Computed values

1. YScTe (space group P4/nmm): PBEsol density of states within about 0.4 eV of the Fermi level 0.830 states/eV per atom
2. Zr3Ru4Ga (space group R-3m): r2SCAN+SOC density of states within about 0.4 eV of the Fermi level 0.382 states/eV per atom
3. Zr3Ta2Ge3 (space group P6_3/mcm), yttrium on the zirconium site (YZr), sublattice concentration 1/12: HSE06 density of states within about 0.4 eV of the Fermi level 0.414 states/eV per atom
4. MgY2Sn9 (space group P4/mmm): HSE06 density of states within about 0.4 eV of the Fermi level 0.423 states/eV per atom
5. NbNi5 (space group F-43m), neutral nickel-site vacancy (VNi) (6-fold site), supercell of 24 atoms: r2SCAN density of states within about 0.4 eV of the Fermi level 1.044 states/eV per atom
6. Ca2ScRh7P3 (space group I-4m2), neutral calcium-site vacancy (VCa), supercell of 26 atoms: LDA density of states within about 0.4 eV of the Fermi level 0.702 states/eV per atom
7. CdMo11Ir4 (space group I4_1/amd), pair in the far arrangement: LDA density of states within about 0.4 eV of the Fermi level 1.078 states/eV per atom
8. Sc2NbB6 (space group P6/mmm), neutral scandium-site vacancy (VSc), supercell of 27 atoms: MN15-L density of states within about 0.4 eV of the Fermi level 0.185 states/eV per atom
9. HfNi4Al3 (space group R-3m), neutral Ni-on-Hf antisite, 32-atom cell: r2SCAN+rVV10 density of states within about 0.4 eV of the Fermi level 0.516 states/eV per atom
10. Mg3Au12In (space group P4/mmm), neutral gold-on-magnesium antisite defect (AuMg) (site 1 of 2), supercell of 32 atoms: BLYP density of states within about 0.4 eV of the Fermi level 0.296 states/eV per atom
11. ScTi5Zn7 (space group R3m): r2SCAN (remark: doubtful) density of states within about 0.4 eV of the Fermi level 0.708 states/eV per atom, spin polarisation near the Fermi level 0.23 %, largest spin moment on one atom 1.279 μB, energy of mixing from Sc6Zn7 and Ti6Zn7 in the R-3m structure 14.23 meV/atom
12. Ti4AuGaC2 (space group P-6m2), tin on the gallium site (SnGa), sublattice concentration 1/4: r2SCAN density of states within about 0.4 eV of the Fermi level 0.535 states/eV per atom
13. Pt3AuZn2 (space group P4/mmm), neutral oxygen at an interstitial site (O_i), supercell of 24 atoms: HSEsol density of states within about 0.4 eV of the Fermi level 0.268 states/eV per atom
14. AgCuAl6 (space group Fm-3m): r2SCAN (remark: doubtful) density of states within about 0.4 eV of the Fermi level 0.370 states/eV per atom
15. Y9Al3N2 (space group P-3m1), neutral aluminum-on-nitrogen antisite defect (AlN), supercell of 28 atoms: r2SCAN+SOC density of states within about 0.4 eV of the Fermi level 0.650 states/eV per atom
16. BaPtAl6 (space group P4/mmm), neutral platinum interstitial (Pt_i), supercell of 32 atoms: M06-SX density of states within about 0.4 eV of the Fermi level 0.214 states/eV per atom
17. Zr2RuZn (space group P4/mmm), platinum on the ruthenium site (PtRu), sublattice concentration 1/8: r2SCAN density of states within about 0.4 eV of the Fermi level 0.560 states/eV per atom
18. Sr2La6LiMg3 (space group I4mm): r2SCAN density of states within about 0.4 eV of the Fermi level 1.232 states/eV per atom, energy of mixing from SrLa3Mg2 and SrLa3Li2 in the P4/mmm structure 0.120 meV/atom
19. HfNi4Si2 (space group P4_2/mnm): PBEsol density of states within about 0.4 eV of the Fermi level 0.741 states/eV per atom
20. TiAsSe4 (space group P2/m): rev-vdW-DF2 density of states within about 0.4 eV of the Fermi level 0.468 states/eV per atom
21. HfNb4C3 (space group P6_3/mmc): mBEEF density of states within about 0.4 eV of the Fermi level 0.544 states/eV per atom
22. TaNb6Ru7 (space group P-1), tungsten on the niobium site (WNb) (8-fold site), sublattice concentration 1/12: PBEsol density of states within about 0.4 eV of the Fermi level 0.640 states/eV per atom
23. MnPd3PtZn3 (space group Pmmm): LDA density of states within about 0.4 eV of the Fermi level 0.299 states/eV per atom, spin polarisation near the Fermi level -19.30 %, largest spin moment on one atom 3.799 μB
24. Y2TeSe (space group P4mm): r2SCAN density of states within about 0.4 eV of the Fermi level 0.482 states/eV per atom
25. La3PSe2 (space group P-3m1), neutral N interstitial, 24-atom cell: PBEsol density of states within about 0.4 eV of the Fermi level 0.322 states/eV per atom
26. Zr3Au3Cu2 (space group P-62m), hafnium on the zirconium site (HfZr), sublattice concentration 1/9: r2SCAN density of states within about 0.4 eV of the Fermi level 0.829 states/eV per atom
27. Nb2AlC MAX phase (space group P6_3/mmc): r2SCAN density of states within about 0.4 eV of the Fermi level 0.340 states/eV per atom
28. Fe7Co5Ni2 (space group P4/mmm), platinum on the iron site (PtFe) (site 4 of 4), 7.14% Pt substitution: LDA density of states within about 0.4 eV of the Fermi level 1.144 states/eV per atom, spin polarisation near the Fermi level -68.38 %, net spin moment of the cell 55.42 μB, largest spin moment on one atom 2.908 μB
29. CoTeBr (space group Pmmn): LDA density of states within about 0.4 eV of the Fermi level 1.308 states/eV per atom, largest spin moment on one atom 0.001 μB
30. AgPtCuAl5 (space group Cmcm): MS-B86bl density of states within about 0.4 eV of the Fermi level 0.360 states/eV per atom
31. Ti6Rh7Al16 (space group Fm-3m), gold on the rhodium site (AuRh) (site 1 of 2), sublattice concentration 1/7: HSEsol density of states within about 0.4 eV of the Fermi level 0.279 states/eV per atom
32. Rh4NiZnIn2 (space group P4/mmm), neutral In-on-Zn antisite, 32-atom cell: r2SCAN density of states within about 0.4 eV of the Fermi level 0.454 states/eV per atom, spin polarisation near the Fermi level -34.04 %, net spin moment of the cell 7.681 μB, largest spin moment on one atom 1.137 μB